First-principles data

LaTlSe2 (space group P63/mmc) by PBEsol → C13 29.00 GPa, C33 61.42 GPa, C44 21.09 GPa, VRH Poisson's ratio 0.298, speed of sound (longitudinal, polycrystalline) 3.118 km s⁻¹, polycrystalline shear wave velocity 1.673 km s⁻¹
W$_{3}$Zn$_{2}$CdMg$_{6}$ (space group Fmmm) by PET-OMAD-S (machine-learned potential) → ΔH$_{f}$ 0.55 eV per atom
Ca$_{6}$PtAg (space group Amm2), +0.75% [010] uniaxial strain by r²SCAN → cell volume per atom 32.5 Å³/atom
LaNiO4 (space group P-1), +1% uniaxial strain along [001] by HISS (remark: doubtful) → calculated bandgap energy 3.25 eV
Na$_{2}$MgSnTe$_{4}$ (space group P2/m) by PET-OMAD-S (machine-learned potential) → ΔH$_{f}$ -0.60 eV per atom
In$_{3}$Al$_{4}$Sb$_{7}$ (space group R3m) by HSE06 → calculated minimum direct energy gap 1.231 eV
MgCd$_{2}$Sb$_{2}$ (space group P$\bar{3}$m1) by PBEsol → cell volume per atom 26.0 Å³/atom
Al2B4N5As (space group R3) by r²SCAN → calculated minimum direct energy gap 3.923 eV